First-principles data

Cu(100) + ½ ML Cl (4-fold hollow, c(2×2)), reaction RuO4 → RuO3* + O*, 1.01 nm² supercell, gas pressure 10 Pa | transition-state theory on r²SCAN+rVV10 (remark: this method missed its lab check on sticking probabilities; a higher saddle may lie on the way; other bonds change too; the product can fall back, so it assumes a further step that takes 1 s; the saddle may be that of another motion; with estimated vibrations) | log10 of the net rate per site in s⁻¹, ignoring competing reactions (150 °C) -6.4 | log10 of the net rate per site in s⁻¹, ignoring competing reactions (250 °C) -7.6 | log10 of the net rate per site in s⁻¹, ignoring competing reactions (350 °C) -8.3 | log10 of the net rate per site in s⁻¹, ignoring competing reactions (450 °C) -8.9